Simulation summary

crystal & symmetry & theory & remark & result \\
\hline
LiRaAs & No. 194 & r2SCAN+rVV10 & - & V/N 29 Å^3/atom \\
Ni$_{7}$Ge$_{4}$ & No. 44 & r2SCAN & metallic, and in good metals electrons carry most of the heat & B/G 2.98; compressional wave velocity 5.43 km s⁻¹; shear wave velocity 2.62 km s⁻¹; mean sound speed 2.94 km s⁻¹; Debye temp. 382 K; minimum lattice thermal conductivity κ$_{min}$ 1.1 W m⁻¹ K⁻¹ \\
SrAg$_{3}$Au$_{9}$ & No. 12 & r2SCAN & - & bare conduction-electron plasma energy E$_{p}$ 5.19 eV; smallest eigenvalue of the unscreened plasma frequency tensor 4.89 eV; −ε′/ε″ (633 nm) 1.4; α$_{s}$ (opaque sample) 28 %; daylight transmission at 10 nm thickness 43 %; width of the energy range where the principal components of Re ε differ in sign 0.00 eV \\
filled skutterudite NdPt$_{4}$Ge$_{12}$ & - & r2SCAN & - & incompressibility 119 GPa \\